First-principles data

The 13 O atoms (those within 4 Å of the defect) at an O vacancy (charge +2; the missing O was bonded to 2 Ga and 1 Zn; nearest metals Zn at 2.3 Å, Ga at 2.5 Å, Ga at 2.7 Å, In at 3.3 Å and Ga at 3.8 Å) in underdense amorphous InGaZnO4 of density 5.24 g/cm³ was studied in r²SCAN (remark: not checked against measurements; a learned potential made the glass; includes a lasting rearrangement of the glass; without the cell's charged background, about 0.2 eV higher per unit of positive charge), where its mean initial-state chemical shift in O 1s binding energy with respect to the same sites in the defect-free host equals 0.00 eV.